## α-cristobalite SiO2(101) slab with single (Q3) silanols at a coverage of 4.9 nm⁻², Ta atom (bonded to 5 O, and to O of the surface) of intact adsorbed Ta(OEt)5, areal coverage of 0.61 per square nanometer
r2SCAN+rVV10 results
shortest bond length Ta-O: 1.88 Å
longest bond length Ta-O: 2.05 Å
bond length Ta-O (to the surface): 2.29 Å
height above the adsorbate-free surface's top heavy atom: 2.1 Å